Calculated properties

Calculations on the (10-14) surface of ScTaN2 in R-3m with the study of adsorption in HSE06+D4 (starting from r2SCAN's structures) yield an adsorption energy of O by HSE06+D4 of -1.35 eV.
Calculations on a (110) slab of Zr4CN in Imma (slab: large) with r2SCAN yield an adsorption energy of O by r2SCAN of -3.723 eV.
Calculations on TiNi15Al4 in P4/mmm with r2SCAN (remark: the magnetic order is undecided) yield a largest atomic moment of 0.37 μB, a magnetisation of 0.18 T, a size of the spin polarisation at Fermi level of 69 % and a lead of parallel spins over the best other order of 1 meV per magnetic atom.
With r2SCAN, we obtain for zircon erbium orthovanadate (remark: 4f moments left out) a net moment of 0.0 μB/atom.
With r2SCAN, we obtain for a (10-17) slab of Y4TiN4 in R-3m a work function of 2.7 eV.
Calculations on a (311) slab of FeCo6 in C2/m with r2SCAN yield a work function of 4.8 eV.
Calculations on the (001) surface of HfVIr in Imma with r2SCAN yield a work function of 3.9 eV.
With r2SCAN, we obtain for Lu3MgCo2 in P4/mmm a volume of 21 Å³/atom.